cubic BAs, point defect v_As, net spin 1 μB at charge 0 and 0 μB at charge -1 by HISS (remark: the same atoms are lower as another defect; the spin is unsure; may be a broken-symmetry spin state; such values missed their lab check) -> emission width at 0 K (electron capture at charge 0) 0.12 eV, emission width at 0 K (hole capture at charge -1) 0.11 eV
otherwise H-covered Si(001)-2×1 with rebonded SB steps, reaction C2H4(g) → C2H4* (addition to dangling bonds; one C atom bonds to each site) at the two atoms of the upper terrace's last dimer (bare Si and bare Si), 4.73 nm² cell by HSE06-D3(BJ)//r²SCAN+rVV10 with a ωB97M-V cluster correction (remark: r2SCAN+rVV10 missed its lab check on barriers) -> activation barrier (from the adsorbed state) 0.11 eV, transition-state energy (relative to the separated reactants) -0.39 eV, reverse barrier 2.05 eV
bare Pd(111), N atom (in F2N; bonded to 2 F, and to Pd of the surface) of reacted NF3 (split into F2N (on Pd) and F (on Pd)), coverage 0.95 per nm² by PBEsol ΔSCF on r²SCAN+rVV10 geometries (remark: its lab check passed, but had no case like this; other products may be lower) -> core-level N 1s binding energy (from the Fermi level, calibrated to one measured line) 400.83 eV
the aqueous cleavage of the Si-H bond of Si(SiH3)F2-H (a cluster model of silicon) by water (helped by H3PO4), 3 further explicit waters, etchant at 1 mol/L, associative path by PBE0-D3(BJ)/SMD//B3LYP-D4 (remark: this method missed its lab check) -> Gibbs energy barrier at 25 °C (largest rise from the reactants or any minimum reached first) 58.0 kJ/mol, log10 of the Eyring rate per bond in s⁻¹ (25 °C, 1 mol/L of etchant) 2.6
cubic In2O3, point defect C_O, charge +3, spin 1/2, about C1 symmetry, nucleus: In with 6 O at 2.13 to 2.20 Å, 6.4 Å from the atom with the most spin by r²SCAN on HSE06 geometries (remark: this charge is never the stable one) -> quadrupole coupling eQVzz/h of ¹¹⁵In -111 MHz, net spin on the atom (in its Voronoi cell) 0.004 electrons
pristine monoclinic HfO2(001), reacted HCOOH (split into CHO2 (on Hf) and H (on O)), coverage 0.95 per nm² by r²SCAN on r²SCAN+rVV10 geometries (remark: the surface is metastable, as it has a lower form; other products may be lower) -> shift of the vacuum level by the adsorbate (relative to the adsorbate-free surface) -0.38 eV
Co(CO)3(NO) adsorbed on Al/Co-terminated CoAl(110) precovered with 4.4 CO per nm², 0.91 nm² cell by optB88-vdW//rev-vdW-DF2 (remark: the same calculation in rev-vdW-DF2 missed its lab check on clean surfaces) -> adsorption energy (negative if bound) -2.63 eV
subsurface interstitial F under the Ni-terminated δ-Ni2Si(100) surface, axes b < a < c, 1.9 F atoms/nm², most stable site 2.15 to 4.3 Å deep by rev-vdW-DF2 (remark: this method missed its lab check on pure metals; metastable, as a structure with a displaced host atom lies lower) -> energy relative to F on the surface 4.15 eV
Al migration in bulk Ir by DFT (PBEsol) (remark: the same calculation in r2SCAN missed its lab check) -> activation energy including any defect formation 4.45 eV
wurtzite GaN (space group P63mc), P on N's site next to a vacancy of Ga, net spin 0 μB at charge -1 and 1 μB at charge -2 by DD-r²SCAN (remark: the same atoms are lower as another defect; a lower electronic state was found; other motions may carry the capture; such barriers missed their lab check, and real ones can be far lower) -> Marcus capture barrier (hole capture at charge -2) 0.48 eV
reaction Cu(CF2C(O)CHC(CF3)O)(cod)* → Cu(cod)* + CF2C(O)CHC(CF3)O* on Al/Cu-terminated η2-CuAl(001) (axes b < c < a), cod: 1,5-cyclooctadiene by RPBE//rev-vdW-DF2 (remark: this method puts whole depositions too far uphill) -> reaction energy (each species adsorbed separately) -0.91 eV
amorphous In-Ga oxide (In:Ga = 1:5), Ga atom (bonded to 4 O; to 5 O without the defect; 2.05 Å from the defect) at an O vacancy (charge 0; the missing O was bonded to 3 Ga; nearest metals Ga at 1.5 Å, Ga at 1.6 Å, Ga at 2.1 Å, Ga at 3.3 Å and Ga at 3.4 Å) by LAK on r²SCAN geometries (remark: such values missed their lab check; a learned potential made the glass; the sign means little, as η is near 1) -> quadrupole coupling C_Q of ⁷¹Ga 20.6 MHz
silicon monovacancy near the interface of Si4O5N2 with the (001) face of silicon, 1.0 Å into the Si from interface 1 by TASK (remark: one site in one model; shallow levels aren't counted) -> stable charge with the Fermi level at the VBM of Si 1 e, stable charge with the Fermi level at the CBM of Si 0.00 e
a single In adatom on Ta(110) by r²SCAN+rVV10 (remark: this method missed its lab check on metal adatoms) -> adsorption energy from the free atom (negative if bound) -3.226 eV
pristine W(110), Si atom (bonded to H, and to 3 W of the surface) of intact adsorbed Si2H6, coverage 0.88 per nm² by r²SCAN+rVV10 (remark: partly dissociated, with a bond stretched by over 18%; at best metastable, as a reacted form is lower) -> bond length Si-H 1.48 Å, shortest bond length Si-W (to the surface) 2.47 Å, longest bond length Si-W (to the surface) 2.59 Å, height above the adsorbate-free surface's top heavy atom 1.9 Å
beta-Si3N4 (space group P63/m), Re on Si's site, charge 0, spin 1/2, about Cs symmetry, nucleus: N with 2 Si at 1.72 Å and 1 Re at 2.04 Å, 2.04 Å from the atom with the most spin by DD-PBE0 on HSE06 geometries -> isotropic ¹⁴N hyperfine coupling a -6.51 MHz, axial ¹⁴N hyperfine coupling b (A∥ = a + 2b) 0.91 MHz, quadrupole coupling eQVzz/h of ¹⁴N -2.50 MHz, net spin on the atom (in its Voronoi cell) 0.033 electrons